Calculated properties

BaSrC2O6 (space group Pm)
functional: MACE-MPA-0 (machine-learned potential)
average volume per atom: 15.3 A^3/atom

orthorhombic MnGa4 (space group Pnnm)
functional: SevenNet-0 (machine-learned potential)
remark: not the ground state
average volume per atom: 17.6 A^3/atom

orthorhombic SrYAuSeTe2 (space group Cmcm)
functional: SevenNet-0 (machine-learned potential)
average volume per atom: 29.1 A^3/atom

hexagonal KIF2 (space group P63/mmc), -3% (10-10) biaxial strain
functional: PET-MAD-S 1.6 (machine-learned potential)
average volume per atom: 25.2 A^3/atom